ωB97X-D3(BJ) predicts that the reactant complex of the gas-phase ligand exchange HfHCl3 + BH3 → HfH2Cl2 + BH2Cl (singlet) has a H-B Mayer bond order (additional bond between the two reactants) of 0.66 and a total Hirshfeld charge on the first reactant's atoms of 0.13 e.